formula & case & theory & remark & interatomic potential energy U(r) at r = 0.25 Å [eV] & interatomic potential energy U(r) at r = 0.3 Å [eV] & interatomic potential energy U(r) at r = 0.35 Å [eV] & interatomic potential energy U(r) at r = 0.4 Å [eV] & interatomic potential energy U(r) at r = 0.45 Å [eV] & interatomic potential energy U(r) at r = 0.5 Å [eV] \\
\hline
single gas-phase pair of neutral Be and Mg atoms & lowest state found, referenced to the free atoms & scalar-relativistic r²SCAN & not checked against measurements & 783.1 & 559.3 & 414.0 & 307.9 & 230.3 & 173.5 \\